DFT results

Q: What does r2SCAN meta-GGA give for IrK4O4 in C2/m, #12?
A: The enthalpy of formation is -1.40 eV atom⁻¹.

Task: estimate the r2SCAN meta-GGA result for CrTiSbO6 in P42nm.
Answer: enthalpy of formation -2.41 eV atom⁻¹

Task: estimate the vdW-DF-cx result for TiAs2S5 in C2, #5.
Answer: enthalpy of formation -0.58 eV atom⁻¹

Q: What does r2SCAN+U give for Ba4Fe4O9 in Fmmm?
A: The enthalpy of formation is -2.29 eV atom⁻¹.

Q: What does DFT (PBE) give for Ga2V3 in P4/mbm, #127?
A: The enthalpy of formation is -0.12 eV atom⁻¹.

Q: What does r2SCAN meta-GGA give for BaSrTa2O6 in P4/mmm?
A: The enthalpy of formation is -3.13 eV atom⁻¹.

Task: estimate the r2SCAN+rVV10 result for PdICl in Pca21.
Answer: enthalpy of formation -0.46 eV atom⁻¹

Task: estimate the r2SCAN+rVV10 result for CoSr2O2Br2 in I4/mmm, #139.
Answer: enthalpy of formation -2.30 eV atom⁻¹